Simulation summary

compound; case; functional; remark; initial-state chemical shift of the Ga 1s binding energy from its mean in the defect-free film [eV]; initial-state Ga 1s core-level binding energy shift relative to the same atom in the defect-free structure [eV]
amorphous In-Ga-Zn oxide (In:Ga:Zn = 1:4:1); "Ga atom (neighbours O at 1.84, 1.93, 1.96 and 2.08 Å; H at 1.60 Å; nearest metal Ga at 2.86 Å; 1.6 Å from the defect) at interstitial H (charge -1; as H on metal; nearest metals Ga at 1.6 Å, Ga at 1.7 Å, Ga at 2.9 Å, Ga at 3.1 Å and Ga at 3.2 Å)"; DFT (r2SCAN); "not checked against measurements; a learned potential made the glass; usually not the lowest form at this charge; without the cell's charged background, about 0.2 eV higher per unit of positive charge; with the core hole its sign may differ"; 0.02; -0.09